First-principles data

Within r²SCAN (on a learned potential's structures, which DFT didn't relax again where its forces were small, with any size correction from that potential's own relaxations), orthorhombic Cs1 I3 Sr1 in Cmcm (ion: I, by: vacancy, directions: 1) is found to have an activation energy for iodine migration by the vacancy mechanism along the most favourable path of 0.43 eV.